Task: estimate the MACE-MPA-0 (machine-learned potential) result for Mg3SnO (space group Pm-3m).
Answer: volume 16.3 Å³/atom

Q: What does DFT-PBEsol give for an ultrathin sheet of MnPSe3 (remark: not the ground state)?
A: The largest spin moment on one atom is 4.243 μB.

Q: What does DFT-PBEsol give for Ag3Cu2NiSn2 (space group Pmm2) (ε_biax = -1.5% in the (010) plane)?
A: The volume is 15.6 Å³/atom.

Task: estimate the DFT-PBEsol result for α-Ga2O3 (space group R-3c) (+3% biaxial strain parallel to (0001), zero out-of-plane strain).
Answer: mean distance to the nearest neighbour 1.976 Å, shortest distance from Ga to its first shell of neighbours 1.976 Å and longest distance from Ga to its first shell of neighbours 2.118 Å